Calculated properties

compound	symmetry	case	functional	remark	result
an antiparallel bilayer of MgCl2 on PtS2 in AbC BaC stacking	-	sites lettered from the bottom, anions in capitals, strained to a common lattice	rev-vdW-DF2	not checked against measurements	stacking energy with respect to AbC AcB 1.69 meV per unit cell; interlayer distance between facing atomic planes 3.091 angstrom; electrostatic potential difference (vacuum above minus vacuum below) 160.2 mV; interlayer shear mode (SM) frequency for rigid layers 17.9 cm⁻¹; interlayer breathing frequency ω_LB in the rigid-layer model 36.8 cm⁻¹
Ru	P6₃/mmc, No. 194	(0001) cleavage through a layer of substitutional Mn on Ru sites, manganese sheet concentration 3.95/nm², equivalent to 1 in every 4 primitive planar cells, neutral supercell, split at an interlayer distance of 2.13 Å	PBEsol on rescaled r²SCAN geometries	the same calculation in r2SCAN missed its lab check	relaxed ΔW_sep per Mn atom (bulk-to-surface E_seg, negative if embrittling) -0.10 eV; change in relaxed work of separation ΔW_sep/W_sep,0 relative to the pure crystal -1.0 %
amorphous-phase GeSe	-	reaction Ge-Se + H2O → Ge-OH + H-Se of one molecule with one Ge-Se bond, single site selected for low E_TS, d(Ge–Se) = 2.43 Å, θ(Ge–Se–Ge) = 94°, attacked Ge bonded to 2 Se + 2 Ge, leaving Se to 2 Ge	r²SCAN on r²SCAN+rVV10 geometries	the same calculation in r2SCAN+rVV10 missed its lab check on reaction energies; a learned potential made the glass	net reaction energy E_rxn (reference: molecule in vacuum and empty glass matrix, negative values favorable) 0.44 eV
Ba/W co-doped orthorhombic Pbcn HfO₂ with 3.12% Ba and 3.12% W on the cation sites	-	zero external stress, random alloy modelled by one Hf₃₀BaWO₆₄ SQS	r²SCAN	not checked against measurements	smallest of the three pseudocubic lattice parameters 4.922 angstrom; intermediate axis length of the pseudocubic unit cell 5.236 angstrom; longest pseudocubic lattice parameter 5.749 angstrom
amorphous InGaZnO_x (In/Ga/Zn molar ratio 2/1/2)	-	O atom (bonded to 2 In and 1 Ga; to 2 In and 2 Ga without the defect; 2.26 Å from the defect) at an O vacancy (charge +2; the missing O was bonded to 1 In, 1 Ga and 2 Zn; nearest metals Ga at 2.1 Å, Zn at 2.4 Å, In at 2.6 Å, Zn at 2.8 Å and In at 3.1 Å)	HSE06 on r²SCAN geometries	such values missed their lab check; a learned potential made the glass; includes a lasting rearrangement of the glass	¹⁷O C_Q 5.10 MHz
(100)-oriented NiO with a clean surface	-	etch step *Ni + *OH + HF(g) → *Ni-F + H2O(g) (HF turning OH into H2O; once the site has reacted with 1 HF), surface area of 1.38 nm² per cell	r²SCAN+rVV10	no Hubbard U	length of the Ni–F bond formed in the reaction, in the product geometry 2.05 angstrom
a-SiOₓ, x = 1.5, with a single W interstitial	-	in charge state +3, E_F = (E_VBM + E_CBM)/2, averaged over the most favourable site per cell	PBEsol on r²SCAN geometries	not checked against measurements; the glass is a bond-switching model; the glass settled further in some cells; charge or spin leaves the guest in some cells	heat of solution relative to bulk W 9.25 eV; E_sol (ref. free W atom) 0.11 eV
gaseous GaO	-	name: gallium monoxide	binary-encounter-Bethe (BEB) theory on G0W0 levels//ωB97X-D3(BJ)	not checked against measurements	total cross section for ionization by electron impact at 100 eV 5.05 Å²; total cross section for ionization by electron impact at 200 eV 4.34 Å²; total cross section for ionization by electron impact at 500 eV 2.85 Å²; total cross section for ionization by electron impact at 1000 eV 1.85 Å²
Pd₂Si	P6̄2m, No. 189	Nb on the Si site (NbSi), lowest-energy inequivalent site	RPBE on r²SCAN geometries	not checked against measurements	dissolution energy of Nb with elemental bulk Nb and Si as reference states 1.88 eV
N₂TaTi	I4₁/amd, No. 141	vacancy-mediated Zn diffusion, atomically ordered alloy, impurity substituting for nitrogen and paired with a vacant nitrogen site	r²SCAN	-	QTAIM charge of Zn in the ground-state configuration -1.11 e; μ(Zn) in the lowest-energy state 0 μ_B; defect relaxation volume in the ground state 9.0 Å3; shortest Zn-Ti distance in the lowest-energy state 2.29 angstrom; shortest Zn-Ta distance in the lowest-energy state 2.37 angstrom; shortest Zn-N distance in the lowest-energy state 2.96 angstrom
excess Re atom in non-crystalline Ru₃₇Ta₃₇N₂₆	-	largest interstitial voids as initial sites, relaxed, arithmetic mean over sites	r²SCAN	a learned potential made the glass	Re Bader charge at the local minimum 0.27 e; Bader volume of Re at rest 16.2 Å3; magnetic moment of Re at its equilibrium site 0 μ_B; shortest interatomic distance from Re after relaxation 2.10 angstrom
4H-SiC	P63mc	P on C's site next to Sc on Si's site, 4H polytype, charge +1, spin 1/2, on the quasi-cubic site of C and the quasi-cubic site of Si, about Cs symmetry, nucleus: C with 3 Si at 1.83 to 1.85 Å and 1 Sc at 2.07 Å, 3.68 Å from the atom with the most spin, mean of 2 alike	HSE	rough, as it's sensitive to the k-mesh	¹³C isotropic hyperfine parameter a_iso 1.80 MHz; b(¹³C) (where A∥ = a + 2b) 2.12 MHz
amorphous oxide of Ga and Zn in the atomic ratio 2:1	-	Ga atom (bonded to 4 O; 3.98 Å from the defect) at interstitial H (charge +1; as a hydroxyl; nearest metals Ga at 2.4 Å, Zn at 2.5 Å, Ga at 2.5 Å, Ga at 2.6 Å and Zn at 3.3 Å)	LAK on r²SCAN geometries	such values missed their lab check; a learned potential made the glass	C_Q (e²qQ/h) of ⁷¹Ga -15.0 MHz
reduced-density amorphous InGaZnO₄ (ρ = 5.53 g cm⁻³)	-	Ga atom (neighbours O at 1.82, 1.84, 1.85 and 1.85 Å; nearest metal In at 3.03 Å; 4.74 Å from the defect) at an O vacancy with one H 2.3 Å away (charge 0; as H on metal; the missing O was bonded to 1 Ga and 2 Zn; the metals nearest to the vacant site are Ga at 1.6 Å, Zn at 2.0 Å, Zn at 2.7 Å, Ga at 3.0 Å and Ga at 3.7 Å)	LAK on r²SCAN geometries	not checked against measurements; a learned potential made the glass; the structure isn't a minimum in HSE06; it may ionize in a larger cell; the isotropic part lacks core polarization; this form is never the stable one in HSE06	isotropic hyperfine parameter for ⁶⁹Ga 50.1 MHz; smallest-magnitude ⁶⁹Ga A-tensor principal value 48.1 MHz; intermediate-magnitude ⁶⁹Ga A-tensor principal component 48.2 MHz; largest-magnitude ⁶⁹Ga A-tensor principal component 54.1 MHz
the fourth transition state in the aqueous cleavage of the Si-N bond of SiF3-NHSi(NH2)3 (a cluster model of silicon nitride) by HF	-	3 further explicit waters, etchant at 1 mol/L, associative path; at this point: Si-N breaks	ωB97M-V/SMD//B3LYP-D4	-	Si-N Wiberg bond order (bond to the leaving group) 0.06; IAO partial charge of the central Si 2.03 e; partial charge on the leaving nitrogen from intrinsic atomic orbital analysis -1.03 e
InAlP2	P-4m2	Au on In's site	r²SCAN with HSE06 band edges	-	0–0 transition energy for hole capture starting from charge state -2 1.33 eV; relaxation energy E_rel (hole capture, initial charge -2) 0.14 eV; mean phonon energy of the q → q + 1 hole-capture transition with q = -2 36 meV; lower bound on the Huang–Rhys factor S for hole capture in charge state -2 3.9; classical barrier ΔE_b for non-radiative hole capture in the -2 charge state 2.52 eV; emission linewidth at 300 K for hole capture by the -2 charge state 0.22 eV
the aqueous oxidation of the Si-Si bond of Si(OH)3-Si(SiH3)3 (a cluster model of silicon) by H2O2	-	3 further explicit waters, etchant at 1 mol/L, an alternative to the lowest path found, multistep oxidation	ωB97M-V/SMD//B3LYP-D4	this method missed its lab check	Gibbs free energy barrier at 25 °C (largest rise from the reactants or any preceding minimum) 94.9 kJ/mol
Si₀.₅Ge₀.₅(001) channel strained to Si with HfO₂/SiO₂ as gate dielectric	-	Si atom (bonded to 1 O at 1.65 Å, 2 Ge at 2.39 to 2.42 Å and 1 Si at 2.48 Å; 1.3 Å from the defect's centre; 0.4 Å into the Si0.5Ge0.5 from the Si0.5Ge0.5/SiO2 interface at the channel's upper face) at an O vacancy (charge 0; 0.1 Å into the amorphous SiO2 from the Si0.5Ge0.5/SiO2 interface at the channel's upper face) in a stack	r²SCAN ΔSCF on HSE06 geometries	atoms' shifts narrowly missed their lab check; one small model of the interface; the alloy is an ordered stand-in; the frozen core made Si's shifts 12% too large in test molecules	Si 2p binding energy shift with respect to the same atom without the defect -0.67 eV
amorphous oxide of In and Ga in the atomic ratio 1:2	-	O atom (bonded to 1 In and 2 Ga; 1.86 Å from the defect) at interstitial H (charge -1; as a hydroxyl; nearest metals Ga at 2.4 Å, Ga at 2.5 Å, Ga at 2.7 Å, Ga at 2.8 Å and In at 3.2 Å)	LAK on r²SCAN geometries	such values missed their lab check; a learned potential made the glass; it may ionize in a larger cell; metals trap two of the electrons, and in HSE06 such forms are almost never as stable as charge +1	¹⁷O C_Q -5.10 MHz
NW₂	I4₁/amd, No. 141	free-standing (100) slab, 0.21 nm thick,, number of atomic layers N = 1	PBEsol on rescaled r²SCAN geometries	not checked against measurements	E − E_bulk per atom at 0 K 2.038 eV per atom; effective surface energy γ_eff at 0 K (excess energy per nominal area) 2.93 J/m²
Cl-covered Ge(001)-2×1	-	reaction GeCl2(g) + Cl* → GeCl3* (insertion in a surface bond) at a surface Sn atom next to Ge, 2.56 nm² cell	r²SCAN+rVV10	-	ZPE correction to the activation barrier, relative to the adsorbed state 0.00 eV; zero-point energy correction to the transition-state energy relative to the separated reactants 0.02 eV; ΔZPE_ads before reaction 0.02 eV; zero-point vibrational energy (ZPVE) correction to the reaction energy of the product relative to the separated reactants 0.04 eV
gaseous Si(nPr)F2	-	name: difluoro(propyl)silicon	G0W0@ωB97X-D3(BJ)//ωB97X-D3(BJ)	not checked against measurements	binding energy of occupied level 19, counted from the highest, with levels of like energy grouped 37.5 eV
gas-phase ligand exchange ScCp2Cl + GeH4 → ScHCp2 + GeH3Cl	-	-	collision-limit rate theory on r²SCAN-D4//ωB97X-D3(BJ)	not checked against measurements; no saddle was found, and the real rate may be far lower	log10 of an upper limit on the rate constant (cm³ molecule⁻¹ s⁻¹) at 100 °C in the high-pressure limit -30.8; log10 of an upper limit on the rate constant (cm³ molecule⁻¹ s⁻¹) at 200 °C in the high-pressure limit -26.1; log10 of an upper limit on the rate constant (cm³ molecule⁻¹ s⁻¹) at 300 °C in the high-pressure limit -23.0; log10 of an upper limit on the rate constant (cm³ molecule⁻¹ s⁻¹) at 400 °C in the high-pressure limit -20.8
zinc blende CdTe	-	vacancy–F defect pair (VCd–FTe), global-minimum configuration found for each charge state	HSE	not checked against measurements	ΔE_form at ε_vol = -1.5% (hydrostatic), q = +1, E_F at VBM -19 meV; ΔE_form at ε_vol = +1.5% (hydrostatic), q = +1, E_F at VBM -8 meV; ΔE_f at -2% biaxial strain in the (001) plane, lowest-energy defect orientation, q = +1, E_F = E_VBM -138 meV; ΔE_f at +2% biaxial strain in the (001) plane, lowest-energy defect orientation, q = +1, E_F = E_VBM -8 meV; formation energy at -1% strain under [110] uniaxial stress relative to the unstrained crystal, charge state +1, energetically most favourable orientation, Fermi level at the valence band maximum -41 meV; formation energy at +1% strain under [110] uniaxial stress relative to the unstrained crystal, charge state +1, energetically most favourable orientation, Fermi level at the valence band maximum -4 meV